Relaxed structures from a DFT study of interstitial O near the interface of Hf0.5Zr0.5O2/SiO2 on Si(001)

They can include metastable forms and reference structures, such as a clean host or a free molecule. Learned potentials proposed many of the starting structures, and made any amorphous part.

A periodic cell (H4Hf17O131Si122Zr16), relaxed in r2SCAN:
290
Lattice="10.8885 0 0 0 10.8885 0 1.0861 -0.355 38.0228" pbc="T T T"
O 8.298 8.124 0.201
O 2.809 2.695 0.295
Si 9.454 9.268 0.279
Si 1.982 7.019 0.402
Si 1.536 1.694 0.494
Si 7.173 6.978 0.461
Si 4.065 9.381 0.465
Si 7.46 1.8 0.591
Si 9.135 3.567 0.642
Si 3.966 3.822 0.574
Si 0.21 8.12 1.567
Si 2.782 0.021 1.679
Si 8.441 0.01 1.725
Si 5.652 2.727 1.787
Si 8.251 5.384 1.802
Si 5.605 8.174 1.756
Si 10.929 2.748 1.905
Si 2.939 5.472 1.856
Si 9.736 6.777 3.02
Si 1.488 9.497 3.046
Si 4.224 1.331 3.063
Si 6.998 9.556 3.068
Si 9.725 1.276 3.234
Si 1.482 4.136 3.154
Si 6.909 4.103 3.218
Si 4.314 6.813 3.186
Si 5.597 -0.012 4.44
Si 2.882 2.721 4.434
Si 2.88 8.184 4.445
Si 8.366 8.155 4.397
Si 8.318 2.698 4.496
Si 0.144 5.48 4.499
Si 0.211 10.819 4.526
Si 5.61 5.46 4.582
Si 6.942 1.349 5.823
Si 1.561 1.352 5.834
Si 4.213 4.07 5.845
Si 9.69 4.077 5.84
Si 1.527 6.829 5.823
Si 7.025 6.829 5.846
Si 4.25 9.525 5.827
Si 9.695 9.482 5.832
Si 2.914 0.009 7.208
Si 8.328 -0.015 7.152
Si 5.6 2.718 7.178
Si 11.069 2.715 7.181
Si 8.351 5.442 7.213
Si 2.872 5.459 7.176
Si 11.058 8.149 7.202
Si 5.63 8.175 7.189
Si 9.682 1.347 8.518
Si 1.531 4.103 8.537
Si 6.96 4.071 8.541
Si 4.26 6.793 8.535
Si 1.534 9.516 8.54
Si 6.996 9.538 8.547
Si 4.28 1.372 8.567
Si 9.712 6.798 8.579
Si 5.664 0.019 9.908
Si 11.025 -0.031 9.87
Si 8.315 2.698 9.89
Si 2.926 2.777 9.882
Si 5.614 5.434 9.905
Si 11.068 5.435 9.926
Si 2.92 8.17 9.894
Si 8.339 8.171 9.919
Si 1.533 1.37 11.112
Si 9.654 4.074 11.233
Si 4.324 9.527 11.232
Si 6.999 1.352 11.327
Si 4.289 4.095 11.317
Si 1.557 6.813 11.257
Si 6.96 6.808 11.259
Si 9.678 9.53 11.309
Si 2.941 0.077 12.438
Si 11.035 2.648 12.469
Si 2.939 5.51 12.643
Si 8.312 5.454 12.61
Si 11.086 8.17 12.617
Si 8.304 -0.042 12.736
Si 5.654 2.722 12.699
Si 5.654 8.178 12.665
Si 1.506 4.033 13.743
Si 1.645 9.603 13.789
Si 4.258 1.3 13.965
Si 9.765 1.319 13.967
Si 9.709 6.809 13.962
Si 6.99 4.117 14.068
Si 4.231 6.914 14.079
Si 6.976 9.478 14.19
Si 2.608 2.512 15.094
Si 10.922 5.183 15.102
Si 0.541 0.184 15.208
Si 8.713 2.97 15.219
Si 5.828 5.767 15.343
Si 3.26 8.764 15.256
Si 5.071 10.393 15.281
Si 8.219 7.844 15.485
O 1.548 1.395 15.651
O 9.829 4.085 15.713
O 7.04 6.763 15.803
H 0.834 5.818 16.172
O 3.064 3.334 16.42
O 8.162 2.196 16.548
O 11.188 10.248 16.609
H 5.344 -0.06 16.682
O 5.075 5.423 16.747
O 2.473 8.636 16.721
O 8.901 8.112 16.963
Si 1.275 9.355 17.572
O 6.479 3.597 17.915
Si 7.85 2.744 18.038
Si 2.589 3.383 17.966
O 10.013 5.918 17.979
O 1.062 3.977 18.066
Si 5.296 4.673 18.151
Si 9.772 7.508 18.203
O 11.213 8.241 18.256
O 9.226 3.48 18.53
O 2.676 1.894 18.566
Si 10.503 4.508 18.638
O 3.816 4.21 18.664
O 1.97 10.252 18.724
O 7.421 1.537 18.993
O 5.917 5.617 19.311
Si 2.078 0.763 19.537
O 8.982 7.742 19.628
O 0.582 1.282 19.911
O 6.665 10.097 19.979
O 10.761 4.788 20.201
Si 7.536 0.565 20.261
O 9.135 0.274 20.414
Si 6.398 5.237 20.814
O 2.958 0.598 20.877
Si 10.386 1.044 21.06
O 7.853 4.594 21.058
Si 9.22 8.027 21.212
Hf 6.019 8.829 21.32
O 5.327 4.178 21.458
O 6.394 6.708 21.517
O 10.424 8.975 21.51
O 7.107 1.227 21.66
O 3.298 5.768 21.687
Zr 9.75 4.495 21.814
O 10.041 2.435 21.889
O 4.164 8.255 21.909
O 7.892 8.628 22.045
O 9.366 6.636 22.089
O 2.889 3.159 22.176
Si 3.933 4.376 22.217
O 1.569 7.681 22.166
O 11.008 0.291 22.358
Si 3.042 7.192 22.392
O 5.414 10.306 22.581
Hf 3.18 1.054 22.786
O 11.336 4.821 23.144
Zr 0.701 9.235 23.116
O 2.586 9.981 23.277
Zr 7.621 6.673 23.359
Hf 6.613 0.871 23.548
O 4.932 1.973 23.571
O 1.616 1.827 23.732
O 6.493 5.041 23.834
O 3.879 4.6 23.877
O 8.892 4.894 23.944
Hf 10.459 1.559 23.969
O 8.442 1.984 24.014
O 3.367 7.209 24.064
O 5.902 7.639 24.072
Zr 4.451 9.215 24.133
Hf 1.873 3.842 24.176
O 11.505 7.846 24.693
Zr 10.467 6.036 24.763
O 8.769 7.487 24.82
O 10.663 10.647 24.782
O 6.283 10.165 24.891
Zr 7.544 3.636 25.039
Hf 5.068 5.95 25.009
O 3.74 0.342 25.053
O 11.025 3.104 25.27
O 6.604 1.7 25.547
O 1.434 5.488 25.477
Zr 4.566 2.244 25.716
O 2.725 3.034 25.919
O 5.615 4.05 25.958
Hf 2.175 7.335 26.039
O 3.738 8.779 26.052
O 6.751 6.295 26.339
O 3.799 6.071 26.542
O 9.838 6.019 26.648
O 8.661 9.77 26.556
Zr 6.857 -0.248 26.772
Hf 8.346 7.605 26.826
Hf 10.562 10.458 26.829
O 1.495 0.81 26.906
O 8.038 3.774 26.93
O 1.3 9.145 26.896
Zr 3.055 10.492 26.926
O 9.978 1.493 27.078
Hf 0.964 2.752 27.175
O 4.734 0.909 27.344
O 6.557 8.802 27.595
Zr 6.543 4.959 27.936
O 1.896 6.878 28.072
O 10.001 7.958 28.079
O 7.332 1.149 28.191
O 10.435 3.948 28.236
Hf 8.921 2.532 28.422
O 2.289 3.774 28.363
O 4.938 3.695 28.492
Zr 3.393 5.496 28.529
O 8.081 6.203 28.594
Hf 10.017 5.894 28.807
O 5.245 6.436 28.898
O 2.808 9.703 28.902
O 10.648 10.364 28.931
Zr 0.868 8.547 29.036
Zr 5.634 1.869 29.17
O 0.956 1.901 29.433
O 7.363 3.527 29.422
Hf 5.81 8.368 29.444
O 5.404 10.473 29.639
O 3.755 1.508 29.934
O 11.105 6.988 30.192
O 9.302 1.905 30.308
Hf 2.4 2.993 30.262
O 2.887 5.147 30.414
O 7.432 8.278 30.424
Hf 3.601 10.369 30.561
Zr 10.924 0.534 30.661
O 9.672 4.674 30.806
O 4.457 8.52 30.966
O 1.023 9.41 30.96
O 5.96 2.343 31.17
Zr 7.978 3.345 31.436
O 2.025 0.921 31.695
O 1.163 3.696 31.787
O 7.172 5.145 31.965
Si 7.782 8.516 31.983
O 3.691 3.447 32.057
Si 10.686 4.534 32.054
Hf 11.241 7.915 32.22
O 9.248 7.966 32.254
O 7.542 10.072 32.329
O 9.973 0.165 32.421
Si 4.953 2.542 32.418
O 2.476 7.273 32.353
Zr 2.653 5.236 32.539
O 7.952 1.81 32.658
O 11.318 5.873 32.684
O 6.58 7.731 32.838
O 3.281 9.906 32.784
O 4.828 6.056 32.928
Si 8.473 0.339 33.003
O 4.315 1.198 33.039
Hf 4.136 8.032 33.046
Si 2.808 0.539 33.088
Si 6.486 6.06 33.08
O 9.851 3.672 33.181
O 6.023 3.231 33.47
O 11.28 8.77 34.018
O 2.004 0.842 34.425
O 5.306 4 34.476
O 2.505 5.251 34.5
O 7.34 5.905 34.465
O 8.185 0.19 34.615
Si 10.036 3.502 34.836
O 3.516 7.641 34.911
O 11.538 2.908 35.214
O 9.341 7.526 35.316
O 8.813 2.597 35.351
O 9.722 4.977 35.406
Si 10.834 8.192 35.449
Si 8.559 6.123 35.521
Si 2.521 6.496 35.536
Si 7.785 1.373 35.645
O 6.183 1.779 35.64
Si 1.971 1.974 35.597
O 3.486 2.601 35.584
Si 5.069 2.968 35.757
O 1.023 7.047 35.826
O 10.843 9.252 36.716
O 1.851 1.245 37.044
O 5.411 3.879 37.046
O 2.91 5.888 37
O 7.869 6.061 36.996
O 8.101 0.867 37.141
H 10.72 3.615 37.336
H 5.785 9.614 37.276
O 4.076 7.883 38.018

A periodic cell (H4Hf17O131Si122Zr16), relaxed in r2SCAN:
290
Lattice="10.8885 0 0 0 10.8885 0 1.0861 -0.355 38.0228" pbc="T T T"
Si 2.082 6.995 0.325
O 8.399 8.159 0.305
Si 9.543 9.307 0.275
Si 1.671 1.738 0.376
O 2.947 2.728 0.413
Si 4.079 3.889 0.396
Si 7.302 6.96 0.41
Si 4.168 9.377 0.397
Si 7.563 1.829 0.538
Si 9.263 3.585 0.579
Si 2.896 0.039 1.626
Si 0.322 8.127 1.58
Si 5.705 8.167 1.715
Si 8.517 0.044 1.754
Si 5.752 2.78 1.754
Si 8.38 5.379 1.795
Si 3.04 5.476 1.849
Si 0.145 2.738 1.857
Si 4.323 1.362 3
Si 9.838 6.787 3.003
Si 1.598 9.527 3.013
Si 7.076 9.556 3.038
Si 1.577 4.131 3.104
Si 9.826 1.305 3.221
Si 7.01 4.121 3.197
Si 4.401 6.834 3.154
Si 5.683 0.011 4.419
Si 2.973 2.724 4.419
Si 2.972 8.209 4.441
Si 8.451 8.161 4.394
Si 8.413 2.719 4.502
Si 0.24 5.479 4.487
Si 0.305 10.83 4.516
Si 5.697 5.474 4.567
Si 1.644 1.365 5.822
Si 7.029 1.359 5.807
Si 4.298 4.082 5.822
Si 9.778 4.096 5.837
Si 1.616 6.839 5.802
Si 7.102 6.841 5.836
Si 9.782 9.495 5.814
Si 4.337 9.553 5.813
Si 2.99 0.022 7.211
Si 8.409 -0.007 7.153
Si 0.262 2.724 7.187
Si 5.678 2.728 7.175
Si 2.954 5.467 7.173
Si 8.426 5.456 7.217
Si 0.247 8.155 7.198
Si 5.709 8.191 7.189
Si 9.755 1.358 8.517
Si 1.606 4.115 8.536
Si 7.033 4.081 8.537
Si 4.334 6.808 8.529
Si 1.607 9.527 8.535
Si 7.071 9.549 8.546
Si 4.351 1.388 8.564
Si 9.783 6.813 8.577
Si 5.731 0.03 9.912
Si 11.093 -0.024 9.879
Si 8.382 2.705 9.899
Si 2.992 2.786 9.894
Si 5.681 5.443 9.912
Si 11.134 5.442 9.93
Si 2.985 8.178 9.9
Si 8.406 8.178 9.931
Si 1.594 1.379 11.122
Si 9.716 4.084 11.238
Si 4.386 9.54 11.232
Si 7.058 1.362 11.333
Si 4.351 4.107 11.326
Si 1.618 6.822 11.258
Si 7.021 6.815 11.268
Si 9.74 9.538 11.316
Si 2.998 0.084 12.459
Si 11.088 2.654 12.49
Si 8.366 5.453 12.631
Si 11.142 8.168 12.631
Si 8.358 -0.037 12.746
Si 5.71 2.731 12.716
Si 2.992 5.519 12.656
Si 5.707 8.188 12.673
Si 1.554 4.048 13.757
Si 1.696 9.604 13.794
Si 4.309 1.314 13.985
Si 9.806 1.324 13.98
Si 9.759 6.811 13.976
Si 7.037 4.122 14.09
Si 4.274 6.937 14.084
Si 7.024 9.485 14.195
Si 2.647 2.525 15.122
Si 10.968 5.186 15.136
Si 0.578 0.177 15.222
Si 8.747 2.959 15.265
Si 3.302 8.784 15.29
Si 5.127 10.409 15.302
Si 5.857 5.778 15.364
Si 8.265 7.851 15.5
O 1.589 1.39 15.625
O 9.875 4.077 15.706
O 7.082 6.768 15.789
H 0.884 5.824 16.197
O 3.062 3.338 16.449
O 8.192 2.179 16.576
O 11.227 10.244 16.608
H 5.421 -0.045 16.695
O 5.066 5.457 16.738
O 2.514 8.665 16.739
O 8.947 8.14 16.951
Si 1.307 9.372 17.613
O 6.478 3.625 17.814
Si 2.577 3.397 18.008
O 10.02 5.935 17.954
Si 7.832 2.763 18.064
O 1.052 4 18.069
Si 5.301 4.689 18.149
Si 9.792 7.522 18.222
O 11.246 8.238 18.249
O 9.211 3.512 18.518
O 2.651 1.913 18.604
O 3.82 4.231 18.657
Si 10.492 4.535 18.666
O 1.985 10.284 18.744
O 7.34 1.601 19.034
O 5.945 5.62 19.285
Si 2.059 0.787 19.604
O 8.979 7.78 19.607
O 11.43 1.278 19.917
O 6.589 10.145 20.015
O 10.743 4.831 20.211
Si 7.466 0.607 20.309
O 9.074 0.334 20.393
Si 6.375 5.284 20.825
O 2.925 0.631 20.936
Si 10.329 1.079 21.069
O 7.824 4.623 21.054
Si 9.192 8.081 21.205
O 5.269 4.244 21.432
Hf 5.951 8.893 21.398
O 6.371 6.775 21.471
O 10.404 9.025 21.471
O 7.052 1.252 21.71
O 3.232 5.82 21.65
Zr 9.721 4.54 21.847
O 4.086 8.3 21.801
O 9.996 2.483 21.871
O 7.873 8.685 22.037
O 9.329 6.681 22.059
O 2.86 3.193 22.185
Si 3.874 4.437 22.202
O 1.508 7.727 22.162
O 10.923 0.325 22.37
Si 2.989 7.25 22.36
O 5.296 10.39 22.631
Hf 3.174 1.109 22.869
Zr 11.534 9.273 23.128
O 11.303 4.857 23.154
Zr 7.596 6.751 23.348
O 2.526 10.021 23.316
Hf 6.529 0.919 23.619
O 4.892 2.058 23.643
O 1.554 1.862 23.73
O 3.808 4.702 23.845
O 6.453 5.132 23.754
O 8.852 4.932 23.918
Hf 10.399 1.59 23.989
O 8.379 2.025 24.008
O 3.327 7.291 24.037
O 5.851 7.735 23.986
Hf 1.848 3.866 24.195
Zr 4.369 9.298 24.198
O 11.461 7.86 24.694
O 10.601 -0.222 24.767
Zr 10.419 6.045 24.799
O 8.746 7.509 24.817
Hf 5.017 6.022 24.947
O 6.229 10.185 24.929
Zr 7.479 3.68 24.982
O 3.701 0.395 25.101
O 10.966 3.149 25.269
O 1.393 5.513 25.503
O 6.555 1.728 25.601
O 5.579 4.121 25.823
Zr 4.55 2.285 25.94
O 2.683 3.049 25.909
Hf 2.123 7.36 26.045
O 3.683 8.802 26.099
O 6.693 6.32 26.273
O 3.764 6.089 26.512
O 8.608 9.749 26.558
O 9.768 6.019 26.668
Hf 8.286 7.604 26.832
Hf 10.489 10.482 26.822
Zr 6.774 10.597 26.832
O 1.435 0.819 26.875
O 7.983 3.789 26.879
O 1.213 9.135 26.922
O 9.901 1.519 27.043
Zr 2.965 10.477 27.019
Hf 0.874 2.748 27.181
O 4.753 0.724 27.384
O 6.561 8.74 27.672
Zr 6.44 4.903 27.817
O 4.914 3.39 28.085
O 1.862 6.904 28.092
O 7.314 1.108 28.197
O 9.884 7.913 28.154
O 2.217 3.749 28.338
O 10.345 3.963 28.266
Hf 8.843 2.535 28.425
Zr 3.258 5.487 28.496
O 7.919 6.209 28.566
Hf 9.853 5.872 28.867
O 5.17 6.297 28.878
O 10.538 10.353 28.882
O 2.692 9.737 28.985
Zr 11.629 8.53 29.077
Zr 5.594 1.797 29.169
O 11.701 1.868 29.353
O 7.225 3.509 29.37
Hf 5.844 8.177 29.503
O 5.479 10.398 29.68
O 3.654 1.452 29.804
Hf 2.268 2.903 30.236
O 11.008 6.903 30.212
O 9.182 1.894 30.296
O 2.967 4.997 30.379
Hf 3.714 10.354 30.576
Zr 10.754 0.492 30.653
O 7.294 8.015 30.708
O 9.402 4.706 30.856
O 4.428 8.432 30.913
O 11.565 9.353 30.966
O 5.745 2.482 31.123
Zr 7.765 3.284 31.441
O 0.969 3.777 31.575
O 1.745 0.89 31.68
Si 10.509 4.541 32.027
O 3.372 3.211 32.134
O 9.707 0.049 32.344
O 6.853 4.794 32.286
O 2.299 7.213 32.271
Hf 11.082 7.865 32.267
Si 7.575 8.273 32.291
O 4.207 0.826 32.402
Si 4.734 2.392 32.4
Zr 2.542 5.191 32.478
O 9.098 7.851 32.518
O 7.695 1.685 32.593
O 7.303 9.85 32.603
O 11.133 5.839 32.732
O 4.525 5.921 32.739
O 2.998 9.728 32.684
Si 2.676 0.4 32.936
Hf 4.049 7.881 32.941
Si 8.25 0.238 33.016
O 6.33 7.467 33.106
O 9.849 3.583 33.198
Si 6.249 5.712 33.496
O 5.383 2.712 33.775
O 11.328 8.803 34.041
O 7.753 5.893 34.334
O 2.333 0.942 34.383
O 2.368 5.277 34.468
O 8.136 0.265 34.656
Si 10.257 3.504 34.803
O 5.549 4.937 34.765
O 3.583 7.598 34.887
O 11.785 2.979 35.108
Si 5.317 3.405 35.323
Si 2.278 2.161 35.469
O 9.216 2.495 35.479
O 9.99 4.963 35.451
Si 8.798 6.088 35.486
Si 2.575 6.483 35.495
O 9.507 7.543 35.482
Si 10.961 8.254 35.487
O 3.674 2.938 35.562
Si 7.942 1.512 35.66
O 6.561 2.307 35.776
O 1.18 7.185 35.971
O 10.934 9.349 36.759
O 2.092 1.368 36.922
O 5.45 4.06 36.979
O 2.982 5.842 36.974
O 8.067 5.998 36.982
O 8.187 0.844 37.151
H 5.883 9.598 37.208
H 10.914 3.677 37.319
O 4.162 7.879 38.014

A periodic cell (H4Hf17O131Si122Zr16), relaxed in r2SCAN:
290
Lattice="10.8885 0 0 0 10.8885 0 1.0861 -0.355 38.0228" pbc="T T T"
O 2.868 2.72 0.167
O 8.337 8.121 0.228
Si 4.043 3.851 0.313
Si 9.463 9.296 0.291
Si 1.61 1.716 0.437
Si 2.015 7.045 0.378
Si 4.121 9.378 0.427
Si 7.245 6.957 0.538
Si 7.532 1.81 0.588
Si 9.205 3.585 0.625
Si 0.258 8.158 1.546
Si 2.849 0.042 1.632
Si 8.488 0.031 1.748
Si 5.691 2.784 1.672
Si 3.036 5.464 1.735
Si 8.344 5.381 1.844
Si 5.65 8.185 1.752
Si 0.12 2.759 1.868
Si 4.29 1.376 2.993
Si 9.814 6.805 3.022
Si 1.546 9.528 3.016
Si 1.574 4.156 3.087
Si 4.354 6.802 3.143
Si 7.041 9.57 3.066
Si 9.799 1.3 3.219
Si 6.943 4.101 3.185
Si 5.641 0.025 4.405
Si 2.944 2.738 4.392
Si 2.927 8.188 4.405
Si 8.419 8.169 4.387
Si 8.364 2.707 4.467
Si 0.235 5.492 4.463
Si 0.273 10.837 4.511
Si 5.657 5.468 4.553
Si 1.621 1.374 5.807
Si 6.994 1.361 5.804
Si 4.264 4.081 5.821
Si 9.747 4.096 5.797
Si 1.586 6.846 5.806
Si 7.071 6.839 5.822
Si 4.296 9.543 5.785
Si 9.748 9.501 5.815
Si 8.375 -0.003 7.137
Si 2.962 0.02 7.181
Si 0.227 2.73 7.152
Si 5.649 2.731 7.158
Si 2.925 5.471 7.158
Si 8.404 5.453 7.184
Si 0.218 8.16 7.183
Si 5.675 8.192 7.158
Si 4.325 1.382 8.546
Si 9.729 1.364 8.498
Si 1.573 4.117 8.515
Si 7.01 4.085 8.519
Si 4.307 6.811 8.515
Si 1.58 9.531 8.52
Si 7.039 9.548 8.527
Si 9.755 6.811 8.559
Si 5.704 0.028 9.891
Si 11.067 -0.019 9.853
Si 8.358 2.71 9.873
Si 2.965 2.786 9.861
Si 5.66 5.447 9.885
Si 11.107 5.445 9.908
Si 2.96 8.182 9.877
Si 8.378 8.179 9.902
Si 1.571 1.383 11.099
Si 9.692 4.087 11.22
Si 1.594 6.824 11.241
Si 6.999 6.818 11.248
Si 4.362 9.54 11.219
Si 7.037 1.363 11.311
Si 4.327 4.107 11.298
Si 9.715 9.54 11.293
Si 2.975 0.088 12.428
Si 11.068 2.658 12.459
Si 2.973 5.518 12.629
Si 8.347 5.463 12.603
Si 11.118 8.176 12.605
Si 8.338 -0.034 12.722
Si 5.687 2.732 12.685
Si 5.687 8.187 12.652
Si 1.536 4.044 13.736
Si 1.675 9.611 13.775
Si 4.288 1.313 13.958
Si 9.791 1.329 13.958
Si 9.74 6.818 13.959
Si 7.019 4.125 14.061
Si 4.26 6.926 14.068
Si 7.006 9.487 14.179
Si 2.632 2.52 15.089
Si 10.947 5.187 15.1
Si 0.565 0.188 15.193
Si 8.736 2.974 15.222
Si 5.851 5.775 15.336
Si 3.284 8.776 15.25
Si 5.1 10.403 15.271
Si 8.243 7.853 15.481
O 1.576 1.395 15.639
O 9.856 4.087 15.711
O 7.065 6.769 15.796
H 0.856 5.818 16.176
O 3.066 3.337 16.426
O 8.182 2.201 16.552
O 11.206 10.253 16.594
H 5.377 -0.052 16.671
O 5.093 5.432 16.739
O 2.494 8.65 16.716
O 8.915 8.123 16.964
Si 1.29 9.364 17.565
O 6.484 3.6 17.903
Si 7.854 2.749 18.04
Si 2.589 3.392 17.971
O 10.022 5.93 17.985
O 1.065 3.99 18.08
Si 5.302 4.677 18.143
Si 9.783 7.52 18.207
O 11.226 8.251 18.252
O 9.225 3.493 18.537
O 2.666 1.908 18.584
Si 10.503 4.519 18.647
O 3.821 4.22 18.658
O 1.975 10.264 18.722
O 7.419 1.552 19.009
O 5.917 5.614 19.313
Si 2.064 0.771 19.544
O 8.993 7.753 19.634
O 11.448 1.276 19.91
O 6.633 10.115 19.999
O 10.745 4.793 20.215
Si 7.512 0.579 20.282
O 9.109 0.277 20.442
Si 6.37 5.241 20.825
O 2.934 0.607 20.892
Si 10.371 1.046 21.068
O 7.825 4.601 21.084
Si 9.2 8.032 21.224
Hf 5.986 8.841 21.337
O 5.293 4.188 21.469
O 6.355 6.713 21.526
O 10.394 8.986 21.545
O 7.075 1.237 21.682
O 3.266 5.78 21.704
Zr 9.727 4.5 21.823
O 10.02 2.437 21.898
O 4.135 8.264 21.931
O 7.862 8.626 22.045
O 9.343 6.639 22.101
O 2.861 3.166 22.192
Si 3.9 4.387 22.231
O 1.541 7.69 22.195
O 11.008 0.303 22.364
Si 3.015 7.201 22.417
O 5.39 10.31 22.61
Hf 3.155 1.064 22.801
Zr 0.678 9.248 23.141
O 11.305 4.821 23.162
O 2.569 9.994 23.308
Zr 7.586 6.674 23.363
Hf 6.581 0.878 23.574
O 4.897 1.971 23.609
O 1.593 1.831 23.753
O 3.844 4.612 23.891
O 6.458 5.046 23.854
Hf 10.43 1.565 23.974
O 8.409 1.995 24.029
O 8.859 4.899 23.956
O 3.337 7.216 24.09
O 5.87 7.642 24.09
Hf 1.845 3.843 24.198
Zr 4.426 9.223 24.169
O 11.474 7.859 24.721
Zr 10.433 6.049 24.767
O 8.725 7.495 24.828
O 10.623 10.648 24.785
O 6.245 10.175 24.927
Hf 5.028 5.954 25.028
O 3.714 0.344 25.113
Zr 7.513 3.643 25.053
O 10.992 3.091 25.281
O 1.392 5.492 25.496
O 6.577 1.704 25.579
Zr 4.536 2.236 25.777
O 2.695 3.038 25.94
O 5.584 4.055 25.972
Hf 2.142 7.331 26.071
O 3.706 8.776 26.089
O 6.702 6.304 26.362
O 9.779 6.019 26.644
O 3.761 6.061 26.571
O 8.613 9.771 26.577
Zr 6.816 -0.227 26.814
Hf 8.302 7.609 26.833
Hf 10.523 10.443 26.831
O 1.452 0.793 26.913
O 1.273 9.135 26.935
O 7.992 3.77 26.959
Zr 3.021 10.488 26.968
O 9.922 1.474 27.094
Hf 0.93 2.736 27.188
O 4.704 0.913 27.41
O 6.508 8.815 27.633
Zr 6.494 4.957 27.939
O 1.851 6.864 28.107
O 9.957 7.955 28.079
O 7.277 1.17 28.233
O 10.401 3.936 28.177
Hf 8.887 2.537 28.427
O 2.249 3.75 28.391
O 4.894 3.684 28.485
Zr 3.338 5.473 28.567
O 8.035 6.189 28.605
Hf 9.971 5.867 28.801
O 5.198 6.419 28.92
O 10.6 10.356 28.924
O 2.768 9.725 28.967
Zr 11.694 8.534 29.061
Zr 5.604 1.929 29.265
O 0.873 1.889 29.432
O 7.286 3.482 29.457
Hf 5.746 8.345 29.459
O 5.409 10.485 29.722
O 3.732 1.536 29.977
O 11.014 6.975 30.203
O 9.209 1.857 30.335
Hf 2.32 2.968 30.298
O 2.839 5.118 30.452
O 7.342 8.224 30.472
O 9.646 4.57 30.649
Hf 3.618 10.399 30.594
Zr 10.863 0.492 30.667
O 4.396 8.483 30.99
O 11.747 9.397 30.984
O 5.829 2.639 31.338
Zr 7.951 3.19 31.449
O 1.937 0.917 31.677
O 1.015 3.687 31.735
Si 10.518 4.491 31.992
Si 7.645 8.456 32.037
O 3.431 3.41 32.199
O 7.773 5.062 32.209
Hf 11.085 7.914 32.238
O 9.103 7.922 32.335
O 9.809 0.079 32.359
O 5.442 5.336 32.402
O 2.248 7.292 32.358
O 7.353 9.987 32.427
Si 4.806 2.692 32.617
Zr 2.352 5.209 32.556
O 7.75 1.705 32.731
O 11.082 5.839 32.662
O 3.189 9.901 32.755
O 4.269 1.169 32.936
O 6.518 7.558 32.888
Si 8.35 0.246 33.03
O 4.322 5.956 33.042
Hf 3.928 8.012 33.029
Si 2.753 0.548 33.057
O 9.804 3.52 33.125
Si 6.821 5.932 33.119
O 5.441 3.307 33.983
O 11.172 8.743 34.047
O 1.951 0.788 34.402
O 2.24 5.256 34.53
O 8.243 0.073 34.654
O 7.277 5.822 34.656
Si 10.008 3.418 34.787
O 3.357 7.63 34.896
O 11.512 2.849 35.176
O 8.784 2.53 35.332
O 9.725 4.908 35.345
O 9.275 7.479 35.383
O 3.487 2.552 35.45
Si 5.116 2.797 35.501
Si 10.744 8.206 35.496
Si 1.967 1.945 35.55
Si 8.581 6.04 35.617
Si 2.383 6.488 35.562
Si 7.818 1.259 35.669
O 6.203 1.572 35.663
O 11.816 7.085 35.946
O 5.446 3.816 36.734
O 10.76 9.31 36.719
O 1.885 1.244 37.011
O 2.877 5.894 36.994
O 7.961 5.934 37.111
O 8.2 0.804 37.161
H 5.856 9.601 37.243
H 10.765 3.663 37.318
O 4.125 7.889 37.965
